Simulation summary

MS1 run on Mg₃BN₃ (magnesium boron nitride) in P4/mmm finished: electron effective mass = 0.29 m_0
GGA-PBEsol run on Tl₂PBi in I4̄2d finished: bulk elastic modulus = 40 GPa
MACE-MPA-0 (machine-learned potential) run on BiYO₂Se in Cmcm finished: formation energy from the elements = -2.12 eV/atom
HSE03 run on InYS₂ in R3̄m finished: mean atomic volume = 25.7 Å³/atom
rev-vdW-DF2 run on HfZrCo2Zn in C2 finished: DOS within ~0.4 eV of EF = 0.886 states/eV per atom
GGA-PBEsol run on AlZn₂Y₄Li in R3̄m (remark: without LO-TO splitting) finished: top zone-centre optical mode = 319 1/cm
r²SCAN run on GaAu₂Mn in Fm3̄m, uniaxial strain ∥ [110]: -1.2% (remark: without LO-TO splitting) finished: top zone-centre optical mode = 168 1/cm
HLE17 run on CdCa₂IBr₅ in Cm finished: electron effective mass = 0.58 m_0
r2SCAN-L run on AlGaHf in P4/nmm (remark: doubtful: it includes the strain energy of another functional's geometry) finished: formation energy from the elements = -0.40 eV/atom
LDA run on ScZrSi4 in F-43m finished: formation energy from the elements = -0.37 eV/atom
r²SCAN run on Pt₈Ta in I4/mmm, uniaxial strain ∥ [100]: -1.6% finished: mean atomic volume = 15.3 Å³/atom
r2SCAN+SOC run on BaMgBiBr in R-3m finished: computed energy band gap = 1.03 eV
evGW@r2SCAN run on TlNa₂PO₄ in Imm2 finished: computed energy band gap = 6.09 eV
PET-OMat-S (machine-learned potential) run on ordered Sn₀.₅Si₀.₅S₂ in I4̄ finished: mean atomic volume = 26.9 Å³/atom
TASK run on InFeB2O6 in R-3, +1% uniaxial strain along [11-20] (remark: not the ground state) finished: total magnetic moment per atom = 0.50 μB per atom
r²SCAN run on Ga₃In₂AsP₄ in R3m finished: D_calc = 4.622 g/cm^3, average nearest-neighbor distance ⟨dNN⟩ = 2.420 Å, length of lattice vector a = 4.006 Å, c-axis lattice parameter = 49.45 Å, average distance from the P site to its 4 nearest neighbors = 2.448 Å
HSE run on ZrBaAs₂O₈ in C2/m, in the BaTiAs₂O₈ lattice finished: average nearest-neighbor distance ⟨dNN⟩ = 1.785 Å, average distance from the Zr site to its 6 nearest neighbors = 2.061 Å
optB86b-vdW run on InV₆Sb in Pm3̄ (remark: doubtful: it includes the strain energy of another functional's geometry) finished: formation energy from the elements = -0.03 eV/atom
BEEF-vdW run on Ni₂MoVZr₂Hf₂ in I4mm finished: DOS within ~0.4 eV of EF = 1.025 states/eV per atom, spin polarisation of the electronic states near the Fermi level = -10.54 %, largest local spin magnetic moment μ_spin = 1.448 μ_B
CAM-B3LYP run on GaIn₂ScO₆ in P6̄m2 finished: computed energy band gap = 6.63 eV
r2SCAN+D3(BJ) run on PtSnS₂Te₂ in P2/m finished: length of lattice vector a = 6.151 Å, lattice parameter b = 3.853 Å, c-axis lattice parameter = 6.573 Å, D_calc = 6.799 g/cm^3, average nearest-neighbor distance ⟨dNN⟩ = 2.533 Å, avg. distance from Te to its 3 NNs = 2.742 Å
r²SCAN run on SrLiAs in P4/nmm (remark: without LO-TO splitting) finished: top zone-centre optical mode = 391 1/cm
BEEF-vdW run on Al7P4As3 in R3 finished: hole effective mass (harmonic mean over directions) = 0.320 m_0
optB86b-vdW run on MoHf₂ in Cmcm finished: DOS within ~0.2 eV of EF = 1.120 states/eV per atom